Calculated properties

| Formula | Space group | Method | Remark | Bulk elastic modulus [GPa] |
|---|---|---|---|---|
| ZrPt4Pd | Cmcm | PET-OMAD-S (machine-learned potential) | - | 222 |
| TaPt3Ni | C2/c | EAM (force field) | - | 222 |
| ordered Mg0.8Zn0.2S0.2Te0.6Se0.2 | P1 | SevenNet-l3i5 (machine-learned potential) | - | 38 |
| Au1 Cu1 Ni8 | C2/m | DFT-PBEsol | doubtful: it relaxed to a cell whose proportions differ from the given one's by over 8% | 214 |
| Co1 Cr1 Rh2 | I4/mmm | PET-OMat-S (machine-learned potential) | - | 121 |
| Pt2Pd7 | P-31m | EAM (force field) | - | 215 |
| Ba2 H2 Te1 | I4/mmm | DFT-r2SCAN | - | 32 |
| Si1 Te5 Y5 | C2/m | MACE-MPA-0 (machine-learned potential) | - | 47 |
| Al1 B1 Cu2 Se4 | I-4 | PET-MAD-S 1.6 (machine-learned potential) | - | 75 |
| Cu1 Ga4 Ni2 Y1 | R-3m | SevenNet-l3i5 (machine-learned potential) | - | 109 |
| Ba1 Be1 H1 P1 | P3m1 | DFT-r2SCAN | - | 62 |
| Cd1 Li2 Se1 Si1 Te3 | Cm | PET-OMAD-S (machine-learned potential) | - | 31 |
| ordered Mo1.5W1.5Si | R32 | DFT-HSE06 | - | 293 |
| In1 N1 O2 | P3121 | DFT-r2SCAN | - | 22 |
| O1 Sc2 Zr1 | P63/mmc | DFT-PBEsol | - | 107 |
| Lu8O8H3F5 | R3m | SevenNet-l3i5 (machine-learned potential) | - | 134 |